* Ca2C3 (I4/mmm): DFT-r2SCAN magnetization M 0.00 μB/atom
* Cs6Cu3Cl10 (C2): r2SCAN+rVV10 magnetization M 0.05 μB/atom